Simulation summary

crystal & symmetry & case & theory & work function [eV] \\
\hline
Bf-TiB(010) surface & - & - & r2SCAN & 3.4 \\
rhombohedral PbScS$_{2}$(10$\bar{1}$7) surface & R$\bar{3}$m & - & r2SCAN & 4.0 \\
hexagonal ScAlZr$_{2}$N$_{2}$(10$\bar{1}$0) surface & P6$_{3}$/mmc & - & r2SCAN & 3.4 \\
tetragonal HfZr$_{2}$P(130) surface & P4$_{2}$/n & - & r2SCAN & 3.8 \\
Cu2MnN2 & R-3m & (10-11) surface & r2SCAN & 5.3 \\
hexagonal ThRuInH$_{2}$(10$\bar{1}$2) surface & P6$_{3}$/mmc & - & PBEsol & 3.8 \\
cubic Ti$_{3}$Ir$_{2}$AlO(100) surface & Fd$\bar{3}$m & - & PBEsol & 3.4 \\
orthorhombic Zr$_{2}$Au$_{3}$Al$_{4}$(110) surface & Cmce & - & r2SCAN & 4.3 \\
orthorhombic TiGeSi(010) surface & Fdd2 & - & r2SCAN & 3.8 \\
tetragonal FeAlN(001) surface & P4/nmm & - & r2SCAN & 3.4 \\
rhombohedral Hf$_{3}$Bi$_{2}$N$_{2}$(0001) surface & R$\bar{3}$m & - & r2SCAN & 3.8 \\
Sc5Os4Ga & Cmmm & (100) surface & r2SCAN & 4.0 \\
tetragonal TiMoSb(001) surface & I4/mmm & - & r2SCAN & 4.1 \\
tetragonal Hf$_{2}$ReIr(111) surface & P4/mmm & - & r2SCAN & 4.5 \\
cubic IrCd$_{4}$(211) surface & Im$\bar{3}$m & - & r2SCAN & 4.0 \\
tetragonal Pr$_{2}$NiSb$_{2}$(001) surface & I$\bar{4}$2d & spin polarization neglected & r²SCAN+rVV10 & 3.7 \\
orthorhombic AuI(100) surface & Cmcm & - & r²SCAN+rVV10 & 5.3 \\
Ta3Co3GaSiAs & C2221 & (301) surface, no spin & r2SCAN & 4.3 \\
hexagonal ThFe$_{3}$Hg$_{2}$(10$\bar{1}$2) surface & P6/mmm & - & r2SCAN & 4.0 \\
orthorhombic ZrIn(001) surface & Cmcm & - & PBEsol & 4.0 \\
monoclinic Pd$_{5}$B$_{2}$(310) surface & C2/c & - & r2SCAN & 4.9 \\
hexagonal MgZrRh$_{2}$(10$\bar{1}$1) surface & P6$_{3}$/mmc & - & r2SCAN & 3.4 \\
orthorhombic UNi$_{2}$Zn$_{3}$(010) surface & Imm2 & - & r2SCAN & 4.0 \\
orthorhombic Sr$_{2}$Cu$_{2}$Ga(110) surface & Immm & - & r2SCAN & 2.2 \\